First-principles data

Compound	Symmetry	System	Method	Wire-grid polarizer extinction ratio at 193 nm [dB]	Optical transmission through the wire-grid polarizer (WGP) at 193 nm [%]
tetragonal La4Bi3Te	I4/mmm, No. 139	gap: HSE06, wavelength: 193, period: 100, width: 30, height: 150	Meep, on PBEsol	14.7	30
triclinic MnFe4Ga	P-1, No. 2	-	Meep, on r2SCAN	19.5	27
β-CoAl	-	gap: HSE06, wavelength: 193, period: 100, width: 30, height: 150	Meep, on r2SCAN	29.0	28
cubic Mo3Si4	I-43d, No. 220	-	Meep, on r2SCAN	24.5	32
monoclinic CsPdBi	P21/m, No. 11	-	Meep, on r2SCAN+rVV10	10.4	23
monoclinic Bi	C2/m, No. 12	-	Meep, on r2SCAN	9.0	24
trigonal Mn2V3O8	P31c, No. 159	-	Meep, on r2SCAN+U with the gap of HSE06	21.6	35
orthorhombic SrMg4Ni	Pmma, No. 51	-	Meep, on r2SCAN	-1.5	13